HSEsol predicts that the Si_{Sc}[0] defect in V-phase AlSc2Si2 (30-site supercell) has an electronic DOS in a window of about ±0.4 eV centered on the Fermi energy of 0.300 states/eV per atom.
DFT-r2SCAN gives the Pb_{Ta} defect (7-fold site) in B4Ta3 (space group Immm) (1 in every 15 substituted) an electronic DOS in a window of about ±0.4 eV centered on the Fermi energy of 0.268 states/eV per atom.
DFT-PBEsol gives Mg2PdAu8 (space group C2/m) a bulk modulus B0 of 149 GPa.
r²SCAN+D3(BJ)-ATM predicts that the S_{Br} defect in AuBa2BrO2 (space group R-3m) (1 in every 4 substituted) has a theoretical largest energy gap near the Fermi level of 2.470 eV and a theoretical E_LUMO − E_HOMO of 0.000 eV.
MVS gives the (001) surface of Bi4SY5 (space group I4/m) (film thickness 6.1 Å) (remark: doubtful) an electronic DOS in a window of about ±0.2 eV centered on the Fermi energy of 0.358 states/eV per atom.
DFT-r2SCAN gives the (110) surface of AlAuScZn (space group F-43m) (film thickness 9.1 Å) an electronic DOS in a window of about ±0.2 eV centered on the Fermi energy of 0.417 states/eV per atom.
mBEEF gives Br2Cl4PtRa (space group C2) a V/N of 31 A^3/atom.
DFT (LDA) predicts that the (10-10) surface of TiTaAl (space group P63/mmc) (15.8 Å film) has a vacuum work function of 3.7 eV.
r²SCAN+D4 gives the (11-20) surface of Cs3F2Cl (space group P-3m1) (11.0 Å film) a surface energy γ of 0.3 J/m2.
vdW-DF2 predicts that the V_{Ta}[0] defect (next to 13 Ta and 1 Ti) in Ta5Ti2 (space group I4/mmm) (35-atom cell, Ta-rich growth conditions) (remark: doubtful: it includes the strain energy of another functional's geometry) has a ΔEf of 1.6 eV.
DFT (LDA) gives CoNi2PtSi5 (space group P3m1) an electronic DOS in a window of about ±0.2 eV centered on the Fermi energy of 0.386 states/eV per atom.
PET-MAD-S 1.6 (machine-learned potential) gives MoSiTa (space group Pnma) a V/N of 15 A^3/atom.
PBEsol+DMFT predicts that Tl2CrFI3 (space group Immm) has a largest screened d-shell local moment in the paramagnetic phase of 3.929 Bohr magnetons and a maximum short-time (τ = 0) d-shell moment of 3.966 Bohr magnetons.
DFT-r2SCAN predicts that Bi substituting for Ti in Ba3ScTi2O9 (space group P-3m1) (1 in 4) has an electronic DOS in a window of about ±0.4 eV centered on the Fermi energy of 0.320 states/eV per atom, a spin polarization P close to the Fermi level of -31.03 %, a net spin magnetic moment per cell of 0.987 Bohr magnetons and a maximum spin magnetic moment on a single atom of 0.199 Bohr magnetons.
DFT-PBEsol gives a neutral Zn vacancy (site 2 of 2) in MgHfRh4Zn2 (space group P4/mmm) (32-atom cell) an electronic DOS in a window of about ±0.4 eV centered on the Fermi energy of 0.483 states/eV per atom.
DFT-PBEsol predicts that Ag3KS3SeZr (space group R3m) has a mean electronic dielectric constant ε∞ of 5.412 and a long-wavelength index of refraction (isotropic average) of 2.326.